AlN(0001), with three F for every four top Al atoms, Al atom (bonded to 3 Cl, and to 2 F of the surface) of intact adsorbed AlCl3, coverage 1.00 per nm² by r2SCAN+rVV10 (remark: the slab has an unscreened polarization field; partly dissociated, with a bond stretched by over 18%; at best metastable, as a reacted form is lower; a bond of the surface opens) -> d_min(Al–Cl) 2.05 angstrom, length of the longest aluminum–chlorine bond 2.56 angstrom, shortest Al(adsorbate)–F(surface) bond length 1.76 angstrom, maximum Al–F bond distance to the substrate 1.77 angstrom, vertical offset Δz from the highest non-H atom of the pre-adsorption surface 0.9 angstrom